{"compound": "MoNBr₃(ad) → MoNBr₂(ad) + Br(ad) on β-Mo₂N(001) (Mo/N-terminated)", "method": "RPBE//rev-vdW-DF2", "remark": "this method puts whole depositions too far uphill", "ΔrE for separately adsorbed species [eV]": -0.04}
{"compound": "OCH(O)NCHO* → OCHNCHO* + O* on Cu(111)", "method": "RPBE//rev-vdW-DF2", "remark": "not checked against measurements", "ΔrE for separately adsorbed species [eV]": -0.68}
{"compound": "the reaction NH2* → NH* + H* on Si-terminated CoSi2(111)", "method": "r2SCAN+rVV10//rev-vdW-DF2", "remark": "not checked against measurements", "ΔrE for separately adsorbed species [eV]": 0.98}
{"compound": "isomerization of the cyclic adsorbate cyclo[CCCHCH(O)CHCH]* to ring-opened CCHCH(O)CHCHC* on Ru(101̄5)", "method": "r2SCAN+rVV10//rev-vdW-DF2", "remark": "not checked against measurements", "ΔrE for separately adsorbed species [eV]": -0.15}
{"compound": "native oxide of molybdenum, modeled as amorphous MoO₃ with 4.1 OH per nm²", "system": "reaction O-[C3H9Si]* + HfCl4 → O-HfCl3* + [C3H9Si]Cl at a full inhibitor layer of (dimethylamino)trimethylsilane (bound by SiMe3(NMe2) + H* → SiC3H9* + C2H7N; 2.7 per nm²), 1.46 nm² of surface per supercell", "method": "rev-vdW-DF2//r2SCAN+rVV10", "remark": "not checked against measurements; one patch of a glass that a learned potential made", "reaction energy before product desorption, relative to the separated reactants [eV]": 0.71, "reaction energy from the separated reactants to the separated products [eV]": 0.19}
{"compound": "the reaction Mo(CH3)* → Mo* + CH3* on Mo(110)", "method": "r2SCAN+rVV10//rev-vdW-DF2", "remark": "this method puts whole depositions too far uphill", "ΔrE for separately adsorbed species [eV]": -0.52}
{"compound": "Cl atom transfer from adsorbed RuCl₂ to the Al-terminated RuAl(100) surface, leaving RuCl*", "method": "r2SCAN+rVV10//rev-vdW-DF2", "remark": "this method puts whole depositions too far uphill", "ΔrE for separately adsorbed species [eV]": -0.35}
{"compound": "conversion of adsorbed CH₃C(O)₂CHC(CH₂)O and adsorbed oxygen into adsorbed CH₃C(O)₂CC(CH₂)O and adsorbed OH on Rh(211)", "method": "optB88-vdW//rev-vdW-DF2", "remark": "not checked against measurements", "ΔrE for separately adsorbed species [eV]": -0.08}
{"compound": "bond-breaking step that turns adsorbed CH₃O into adsorbed HCHO plus hydrogen adatom on Ni/Si-terminated NiSi(111)", "method": "rev-vdW-DF2", "remark": "not checked against measurements", "ΔrE for separately adsorbed species [eV]": -0.13}
{"compound": "transfer of the acetylacetonate ligand from adsorbed Al(N(CH₃)₂)2(acac) to the Al/Rh-terminated RhAl(110) surface to leave adsorbed Al(N(CH₃)₂)2", "system": "acac: acetylacetonate", "method": "r2SCAN+rVV10//rev-vdW-DF2", "remark": "this method puts whole depositions too far uphill", "ΔrE for separately adsorbed species [eV]": 0.58}
{"compound": "reaction TaHCp2* → TaCp2* + H* on Si-terminated TaSi2(10-12)", "method": "r2SCAN+rVV10//rev-vdW-DF2", "remark": "this method puts whole depositions too far uphill", "ΔrE for separately adsorbed species [eV]": 0.12}
{"compound": "the reaction AlHI* → AlH* + I* on Al-terminated γ-TiAl(110)", "method": "optB88-vdW//rev-vdW-DF2", "remark": "this method puts whole depositions too far uphill", "ΔrE for separately adsorbed species [eV]": 0.08}